{"compound": "tetragonal lanthanum vanadate", "system": "at 4.5 GPa", "method": "DFT-PBEsol", "low-frequency dielectric constant": 11.6}
{"compound": "K3In2I5", "space_group": "C2/m", "system": "on the lattice of Tl3In2I5", "method": "HSEsol", "theoretical E_g^dir [eV]": 3.057}